When NiCo2SiGe (P-6m2, No. 187) is calculated with AM05, the density of states within about 0.2 eV of the Fermi level is 0.898 states/eV per atom.
When L11 PtCu (R-3m) (at 3 GPa) is calculated with LDA, the density of states within about 0.2 eV of the Fermi level is 0.401 states/eV per atom and the mean Fermi velocity is 7.744 10⁵ m/s.
When HfZrTi2N4 (Pmm2, No. 25) is calculated with HSE, the density of states within about 0.2 eV of the Fermi level is 0.204 states/eV per atom.
When Sc5Co4Ni (P4/mmm, No. 123) is calculated with GGA-PBEsol, the density of states within about 0.2 eV of the Fermi level is 0.576 states/eV per atom, the spin polarisation near the Fermi level is 6.01 % and the largest spin moment on one atom is 0.168 μB.
We ran WC on AgAl4 (P-6m2) and found that its density of states within about 0.2 eV of the Fermi level is 0.397 states/eV per atom.
We ran MN15-L on Ca2O2Cl3 (C2/m, No. 12) (-3% axial strain in the [100] direction) and found that its density of states within about 0.2 eV of the Fermi level is 0.584 states/eV per atom.
When MgHfCu2 (P4/mmm, No. 123) is calculated with LDA, the density of states within about 0.2 eV of the Fermi level is 0.658 states/eV per atom and the mean Fermi velocity is 4.542 10⁵ m/s.
When HfPt4 (I4/m, No. 87) is calculated with LAK, the density of states within about 0.2 eV of the Fermi level is 0.892 states/eV per atom.
When Ta2C (P-31m, No. 162) is calculated with r²SCAN, the density of states within about 0.2 eV of the Fermi level is 0.320 states/eV per atom.
We ran AM05 on ZrSn6 (Fm-3m) (on the lattice of ZrIn6) (remark: doubtful: the k-mesh, or the interpolation on it, may be too coarse) and found that its density of states within about 0.2 eV of the Fermi level is 0.661 states/eV per atom.
We ran SCAN on NiFe2ZnN (P4/mmm, No. 123) and found that its density of states within about 0.2 eV of the Fermi level is 0.475 states/eV per atom, its spin polarisation near the Fermi level is -61.34 % and its largest spin moment on one atom is 2.574 μB.
We ran GGA-PBEsol on Mo2CuAl5 (P4/mmm, No. 123) and found that its density of states within about 0.2 eV of the Fermi level is 0.131 states/eV per atom.
When BaMgHg2Al2 (P-3m1) is calculated with r²SCAN, the density of states within about 0.2 eV of the Fermi level is 0.413 states/eV per atom.
We ran optPBE-vdW on MgPtPd2 (P4/mmm, No. 123) (+1% biaxial strain parallel to (001)) and found that its density of states within about 0.2 eV of the Fermi level is 0.996 states/eV per atom, its mean Fermi velocity is 3.580 10⁵ m/s, its energy relative to the unstrained cell is 0.834 meV/atom and its mean in-plane stress, positive in tension is 0.968 GPa.
When CaCr2As2 (P-3m1, No. 164) is calculated with SCAN (remark: not the ground state), the density of states within about 0.2 eV of the Fermi level is 0.254 states/eV per atom, the spin polarisation near the Fermi level is 99.86 % and the largest spin moment on one atom is 3.873 μB.
We ran GGA-PBEsol on Ti2Te (P6_3/mmc, No. 194) and found that its density of states within about 0.2 eV of the Fermi level is 0.644 states/eV per atom.
We ran PBEsol+SOC on La2InGa3Al4 (Amm2, No. 38) (-0.8% axial strain in the [001] direction) and found that its density of states within about 0.2 eV of the Fermi level is 0.520 states/eV per atom.
We ran SCAN+rVV10 on CdCu4 (I4/m, No. 87) and found that its density of states within about 0.2 eV of the Fermi level is 0.277 states/eV per atom.
When VW (Fd-3m, No. 227) ((111) in-plane biaxial strain of +1.5%, no out-of-plane cell relaxation) is calculated with r2SCAN+SOC, the density of states within about 0.2 eV of the Fermi level is 0.966 states/eV per atom, the mean Fermi velocity is 4.713 10⁵ m/s, the energy relative to the unstrained cell is 10.92 meV/atom and the mean in-plane stress, positive in tension is 7.663 GPa.
We ran mBEEF on LaYAgZn (F-43m, No. 216) and found that its density of states within about 0.2 eV of the Fermi level is 0.717 states/eV per atom and its mean Fermi velocity is 4.234 10⁵ m/s.
When HfCo2Ga (Fm-3m, No. 225) (-2% axial strain in the [111] direction) is calculated with r²SCAN, the density of states within about 0.2 eV of the Fermi level is 0.325 states/eV per atom, the mean Fermi velocity is 4.448 10⁵ m/s, the spin polarisation near the Fermi level is 78.59 %, the largest spin moment on one atom is 0.753 μB, the energy relative to the unstrained cell is 4.680 meV/atom and the uniaxial stress, positive in tension is -5.804 GPa.
When ω-Ta (P6/mmm) is calculated with r2SCAN+SOC, the density of states within about 0.2 eV of the Fermi level is 1.014 states/eV per atom.
We ran LDA on YGaH6 (R-3m) (+2% biaxial strain in the (0001) plane, other dimensions held) and found that its density of states within about 0.2 eV of the Fermi level is 0.100 states/eV per atom.
We ran WC on WMoPt2 (Pmmm) and found that its density of states within about 0.2 eV of the Fermi level is 0.785 states/eV per atom and its mean Fermi velocity is 3.727 10⁵ m/s.